* reaction PH2(NCO)(g) + e⁻ → PH2⁻(g) + NCO(g): PBE0-D3(BJ)//ωB97X-D3(BJ) (remark: not checked against measurements) thermochemical threshold E_th(0 K) 2.41 eV
* a-InGaZnO4 obtained at a quenching rate of 3 K ps⁻¹, O atom (bonded to 1 In and 3 Ga; 3.70 Å from the defect) at an O vacancy (charge +2; the missing O was bonded to 3 In and 1 Zn; nearest metals In at 2.2 Å, In at 2.3 Å, In at 2.6 Å, Zn at 2.7 Å and Ga at 3.1 Å): r2SCAN (remark: such values missed their lab check; a learned potential made the glass) nuclear quadrupole coupling constant C_Q of ¹⁷O -2.76 MHz, quadrupolar asymmetry parameter η_Q 0.15
* Ba-doped anatase TiO2 with 1 Ba substituting for Ti and 1 oxygen vacancy per 12 formula units, energetically preferred among sampled configurations, mechanically free, P1 structure, axes a ≤ b of the anatase parent cell: PBEsol (remark: not checked against measurements; the anatase cell is partly reconstructed) lattice parameter a 3.502 angstrom, b 3.724 angstrom, c 10.827 angstrom, formula-unit volume 35.27 Å3, maximum angular distortion of the unit cell from 90° 2.5 deg
* P21/c Hf0.5Zr0.5O2 with 18.8% of the cations replaced by Er, charge-balanced by O vacancies at 4.69% site concentration, zero pressure, one Hf13Zr13Er6O61 SQS: PBEsol mean static k value at fixed strain 18.3, lowest principal clamped static permittivity ε^S 16.2, intermediate principal clamped static permittivity ε^S 18.8, largest eigenvalue of the static dielectric tensor at fixed strain 20.0
* TaI5* + Al* → TaI4* + AlI* on Al-terminated Al3Ta(110): harmonic transition-state theory on RPBE//rev-vdW-DF2 (remark: the surface itself rearranges; close to its periodic image, so may depend on the cell's size) log10(k_rev/s⁻¹) at 300 °C, per site at unit coverages 2.6
* amorphous HfO2 surface with an OH density of 6.7 nm⁻², reaction O-H* + MoO2Cl2 → O-MoO2Cl* + HCl at a full inhibitor layer of trimethoxy(propyl)silane (bound by Si(nPr)(OMe)3 + H* → SiC5H13O2* + CH4O; 2.5 per nm²), supercell area of 1.19 nm²: HSE06-D3(BJ)//r2SCAN+rVV10 (remark: not checked against measurements; one patch of a glass that a learned potential made; other bonds change too) net reaction energy with reactants and products at infinite separation -0.27 eV
* gas-phase reaction e + GaH3(NH3) → NH3⁺ + GaH3 + 2e: CCSD(T)//ωB97X-D3(BJ) (remark: not checked against measurements) thermochemical threshold E_th(0 K) 10.97 eV
* amorphous ternary oxide containing indium and gallium in a mole ratio of 1 to 2, O atom (bonded to 2 In and 1 Ga at 1.89 to 2.15 Å), defect-free, melt-quenched sample 1: HSE06 on r2SCAN geometries (remark: such values missed their lab check; a learned potential made the glass) nuclear quadrupole coupling constant C_Q of ¹⁷O 5.18 MHz
* elementary step AlHCl* + * → AlH* + Cl* on Ir(111): rev-vdW-DF2 (remark: this method missed its lab check; a bond is so stretched that an adsorbate may be little more than its pieces; the barrier may be far too high, as the path may not begin at the reactant's lowest pose) activation energy (E_a) relative to the adsorbed reactant state 1.38 eV
* polar orthorhombic (Pca21) Hf0.5Zr0.5O2 with Ca on 6.25% of the cation sites and Nb on 12.5% of the cation sites, stress-free, one quasi-random Hf13Zr13Nb4Ca2O64 cell, uniform polarization reversal with the polar and spacer layers swapping roles: PBEsol (remark: not checked against measurements) polarization reversal barrier 48.8 meV per formula unit, ΔE(reversed − initial), same dopant site occupancy 4.7 meV per formula unit, switched charge density along c divided by two (P_s) 54.4 μC/cm2
* Ti-substituted Pca2₁ Hf0.5Zr0.5O2, 6.25% of cation sites, Hf15Zr15Ti2O64 SQS supercell, one configuration, matched to the polar phase's (001) plane at +2% biaxial strain, own lowest-energy orientation: r2SCAN+rVV10 effective coordination number of O 3.3, average bond length of O 2.127 angstrom
* hexagonal lanthanum oxide in P-3m1, No. 164, antimony replacing lanthanum (Sb_La), lowest formation energy configuration for each q: DD-r2SCAN (remark: not checked against measurements) relaxation volume for q = +2, E_F at the VBM 0.0 Å3, charge-state +2 relaxation volume, Fermi level pinned to the conduction band edge 1.0 Å3, biaxial strain coefficient of the formation energy ((001) plane, tensile strain positive) in charge state +2, Fermi energy at the valence-band maximum 183 meV/%, rate of change of the formation energy with uniaxial-stress tensile strain along [100], q = +2, Fermi energy at the valence band edge, lowest value over orientations 34 meV/%, upper limit over orientations of the formation energy vs. tensile strain slope, uniaxial stress along [100], charge +2, Fermi energy at the valence band edge 36 meV/%